DFT results

When Li2ZnS2 (P3m1) is calculated with HSE06 hybrid DFT, the theoretical smallest direct gap is 3.34 eV.
When 2H-CuInO2 (P63/mmc) is calculated with HSE06 hybrid DFT, the theoretical smallest direct gap is 2.65 eV and the mass per unit volume is 6.37 g/cm³.